Simulation summary

At the ωB97M-V//r2SCAN+rVV10 level, the reaction Sn(NMe2)4 → Sn(NMe2)3* + NMe2* (dissociative adsorption) on bare α-quartz SiO2(0001), closed by siloxane bridges (cell cross-section 1.44 nm² parallel to the surface) (remark: r2SCAN+rVV10 missed its lab check on barriers; another bond may react more easily; may be largely strain) shows an activation energy for the back reaction of 0.03 eV.